Computed values

tin iridium selenide SnIrSe in P2$_1$, #4 / r²SCAN / volume 20.4 A^3/atom
protactinium hafnium nitride Pa$_{15}$HfN$_{16}$ in Im$\bar{3}$m, #229 / r²SCAN / volume 14.9 A^3/atom